Computed values

At the r2SCAN+rVV10 level, Pca2₁ Hf$_{0.75}$Zr$_{0.25}$O$_{2}$ with 6.25% Ba on cation sites, compensated by vacancies on 3.12% of O sites (zero external stress, random alloy modelled by one Hf$_{23}$Zr$_{7}$Ba$_{2}$O$_{62}$ SQS) shows an average dynamical charge of Ba, Born (transverse) of 2.85 e, an average dynamical charge of Hf, Born (transverse) of 5.19 e, an average dynamical charge of Zr, Born (transverse) of 5.23 e and an average dynamical charge of O, Born (transverse) of -2.61 e.